First-principles data

formula & case & method & remark & result \\
\hline
interstitial H near the interface of SiO₂ on the polar faces of Al₀.₂₅Ga₀.₇₅N & 1.5 Å into the amorphous SiO2 from interface 1, the metal face, (0001), of Al0.25Ga0.75N against SiO2, bonded to 1 N at charge +1, bonded to 1 Al at charge -1, Fermi level at the VBM of Al0.25Ga0.75N, against H2 molecules & r2SCAN & one site in one model; not checked against measurements & formation energy (q = -1) 2.50 eV \\
near-interfacial oxygen vacancy in the HfSiO₄/Si(001) system & 0.8 Å into the amorphous HfSiO4 from interface 1, the upper (001) face of Si against HfSiO4, at a site bonded to 2 Si, Fermi level at the VBM of Si, against O2 molecules & HSE06 & one site in one model; a nearby site is lower; a lower state of another sort isn't counted; not checked against measurements & formation energy (q = +1) 5.75 eV; formation energy (q = 0) 5.15 eV \\
SiH₃ coadsorbed with acac on Ru(101̄5) (acac preadsorbed at 1.8 nm⁻²) & 1.69 nm² cell, acac: acetylacetonate & r²SCAN+rVV10//rev-vdW-DF2 & the same calculation in rev-vdW-DF2 missed its lab check on clean surfaces & formation energy with SiH₄(g) and H₂(g) as reference states -3.22 eV \\
Al(Me-amd)Cl adsorbed on Al/Cu-terminated η2-CuAl(001) (axes b < c < a) & Me-amd: N,N'-dimethylacetamidinate & rev-vdW-DF2 & this method missed its lab check & reaction energy of formation from solid aluminum and the gases CH₄, NH₃, HCl and H₂ 0.12 eV \\
hydrogen interstitial near the interface between monoclinic ZrO₂(001) and amorphous SiO₂ & 0.4 Å into the amorphous SiO2 from interface 1, bonded to 1 O at charge +1, bonded to 2 Zr at charge -1, Fermi level at the VBM of monoclinic ZrO2, against H2 molecules & r2SCAN & one site in one model; the H stays a proton, with its electrons on the stack's own atoms; not checked against measurements & formation energy (q = 0) 1.25 eV \\
V_Ge near the pseudomorphic Ge/Si(001) interface & 2.2 Å into the Ge from interface 1, at a site bonded to 4 Ge, Fermi level at the VBM of Ge, against Ge & HSE06 & one site in one model; not checked against measurements & formation energy (q = 0) 1.91 eV; formation energy (q = -1) 1.95 eV; formation energy (q = -2) 2.25 eV \\
C adatom on Mo(321) precovered with 9.0 C atoms per nm² & 1.11 nm² cell & rev-vdW-DF2 & this method missed its lab check on clean surfaces; the surface itself rearranges; the search may have missed a lower arrangement of the layer; may include a further rebuilding of the surface & formation energy with CH₄(g) and H₂(g) as reference states 0.71 eV; change in adsorbate binding energy from the clean surface (positive = weakened, negative = strengthened) -0.28 eV \\
AlCl₄ on the Al-terminated (101̄1) surface of Ni₂Al₃ & - & rev-vdW-DF2 & this method missed its lab check; some starts fell apart, so it may be short-lived & formation energy referenced to solid Al and gas-phase HCl and H₂ -6.86 eV \\
Si-site vacancy close to the SiO₂/Si₀.₂₅Ge₀.₇₅(001) interface with relaxed Si₀.₂₅Ge₀.₇₅ & 2.4 Å into the Si0.25Ge0.75 from interface 1, at a site bonded to 2 Ge + 2 Si, Fermi level at the VBM of Si0.25Ge0.75, against Si & r2SCAN & one site in one model; the defect moves or rebonds away from this site; its rebonding leaves an atom further out short of a bond; not converged with the cell's size; not checked against measurements & formation energy (q = -3) 3.83 eV; formation energy (q = -4) 4.48 eV \\
interstitial H near the interface of SiO2 on Si0.75Ge0.25(110) strained to Si & 1.3 Å into the amorphous SiO2 from interface 1, bonded to 1 O at charge +1, bonded to 1 Si at charge -1, Fermi level at the VBM of Si0.75Ge0.25, against H2 molecules & HISS & one site in one model; its rebonding leaves an atom further out short of a bond; not checked against measurements & formation energy (q = 0) 1.33 eV; formation energy (q = -1) 1.88 eV \\
oxygen vacancy in amorphous indium–tungsten–zinc oxide (In:W:Zn atomic ratio 3:1:2) & mean over sites, Fermi level at the conduction band minimum, against ½O2 & r2SCAN & a learned potential made the glass; not checked against measurements; single trapped electrons weren't searched, and may be lower in hybrids; some of its traps are shallow in r2SCAN, and may ionise in a larger cell; at some sites another trap is over 1 eV lower & defect formation energy, q = 0 3.61 eV \\
SiH3 adsorbed on Ru/Si-terminated CsCl-type RuSi(110) precovered with 3.1 PF3 per nm² & 0.97 nm² cell & rev-vdW-DF2 & this method missed its lab check on clean surfaces & formation energy with SiH₄(g) and H₂(g) as reference states -1.20 eV; change in adsorbate binding energy from the clean surface (positive = weakened, negative = strengthened) 0.13 eV \\
V_O near the a-La₂O₃/a-HfO₂ interface & 1.3 Å into the amorphous HfO2 from interface 1, at a site bonded to 3 Hf + 1 La, Fermi level at the VBM of amorphous La2O3, against O2 molecules & HISS & one site in one model; not converged with the cell's size; not checked against measurements & formation energy (q = -2) 16.35 eV \\
indium interstitial close to the amorphous HfO₂/amorphous InGaZn₄O₇ interface & 2.7 Å into the amorphous HfO2 from interface 1, bonded to 5 O at charge +3, bonded to 2 Hf + 3 O at charge +1, Fermi level at the VBM of amorphous InGaZn4O7, against tetragonal In & r2SCAN & one site in one model; not converged with the cell's size; not checked against measurements & formation energy (q = +3) -6.06 eV; formation energy (q = +2) -2.44 eV \\
interstitial O near the interface of Al2O3 on cation-terminated In0.5Ga0.5As(001) & 6.0 Å into the In0.5Ga0.5As from interface 2, the lower cation-terminated (001) face of In0.5Ga0.5As against Al2O3, bonded to 1 As + 1 Ga + 1 In at charge +2, bonded to 2 Ga + 2 In at charge -2, Fermi level at the VBM of In0.5Ga0.5As, against O2 molecules & r2SCAN & one site in one model; its depth differs with its charge; not checked against measurements & formation energy (q = +2) -0.88 eV; formation energy (q = +1) -0.97 eV; formation energy (q = -2) 0.25 eV \\
CH3CHOH adsorbed on Rh(111) precovered with 2.5 Me-amd per nm² & 1.57 nm² cell, Me-amd: N,N'-dimethylacetamidinate & optB88-vdW//rev-vdW-DF2 & the same calculation in rev-vdW-DF2 missed its lab check on clean surfaces & formation energy referenced to gas-phase CH₄, H₂O and H₂ 1.22 eV \\
O interstitial in an amorphous Ga-Zn mixed oxide (Ga:Zn = 1:2 by moles of metal) & at a site where it rests at charge 0 as a peroxide ion, with O bonded to Zn at 1.96 Å, Ga at 1.98 Å, and O bonded to Ga at 1.89 Å, Zn at 2.08 Å, Fermi level at the conduction band minimum, against ½O2 & r2SCAN & a learned potential made the glass; not checked against measurements, and a related check on crystals missed; a single hole may be bound too weakly; one site in one model & defect formation energy, q = -1 -0.80 eV \\
C at an interstitial site near the interface between (11̄00)-oriented 4H-SiC and its SiO₂ overlayer & 0.9 Å into the 4H-SiC from interface 1, bonded to 3 C at charge +2, bonded to 3 C + 1 Si at charge -2, Fermi level at the VBM of 4H-SiC, against graphite & HISS & one site in one model; includes a wider rearrangement of the stack; the defect moves or rebonds away from this site; not checked against measurements & formation energy (q = +1) 1.72 eV; formation energy (q = 0) 3.73 eV; formation energy (q = -1) 7.01 eV; formation energy (q = -2) 10.89 eV \\
O interstitial in an amorphous In-Ga mixed oxide (In:Ga = 1:5 by moles of metal) & at a site where it rests at charge 0 as a peroxide ion, with O bonded to Ga at 2.00 Å, Ga at 2.09 Å, and O bonded to Ga at 1.87 Å, Ga at 1.99 Å, Fermi level at the conduction band minimum, against ½O2 & HSE06 & a learned potential made the glass; not checked against measurements, and a related check on crystals missed; one site in one model & defect formation energy, q = -2 -1.59 eV \\
CCH₂CC(O)O on Ir(100) & - & rev-vdW-DF2 & this method missed its lab check & formation energy referenced to gas-phase CH₄, H₂O and H₂ 4.05 eV \\
an O vacancy near the interface of amorphous Al2O3 on bixbyite In2O3(001) & 0.0 Å into the amorphous Al2O3 from interface 2, at a site bonded to 2 Al + 2 In, Fermi level at the VBM of bixbyite In2O3, against O2 molecules & HSE06 & one site in one model; includes a wider rearrangement of the stack; not converged with the cell's size; a lower structure may be missing; not checked against measurements & formation energy (q = +2) -0.80 eV \\
interstitial O near the interface of amorphous HfO2 on monolayer WS2 & 0.1 Å into the monolayer WS2 from interface 1, bonded to 1 S at charge 0, bonded to 1 H + 1 Hf at charge -2, Fermi level at the VBM of monolayer WS2, against O2 molecules & HISS & one site in one model; the defect moves or rebonds away from this site; not checked against measurements & formation energy (q = -2) 1.78 eV \\
CH₂C(C)CH/D0_23-ZrAl₃(110) (Al-terminated) & - & rev-vdW-DF2 & this method missed its lab check & formation energy with CH₄(g) and H₂(g) as reference states 4.42 eV \\
near-interface O interstitial in the o-Hf₀.₅Zr₀.₅O₂(100)/a-SiO₂ stack & 1.0 Å into the amorphous SiO2 from interface 2, bonded to 1 O at charge +2, bonded to 1 Hf + 1 Si at charge -2, Fermi level at the VBM of orthorhombic Hf0.5Zr0.5O2, against O2 molecules & r2SCAN & one site in one model; not checked against measurements & formation energy (q = 0) 0.85 eV \\